Computed values

compound  symmetry  case  theory  result
WNiB  Pnma  (013) surface plane, non-spin-polarized  DFT-PBEsol  surface energy 3.51 J/m2
Mo8AlSi15  P4mm  -  DFT (r2SCAN)  computed band gap 0.00 eV
RuPtZn6  Fm-3m  (111) surface plane  RPBE  adsorption energy of H by RPBE -0.45 eV; adsorption energy of S by RPBE -0.87 eV; adsorption energy of H less that of S by RPBE 0.42 eV
Li2HfTiAl4  P4/mmm  -  DFT (r2SCAN)  density 4.52 g/cm³; energy above competing phases 78 meV/atom; cohesive energy 3.86 eV/atom; states at Fermi level 0.52 per eV per atom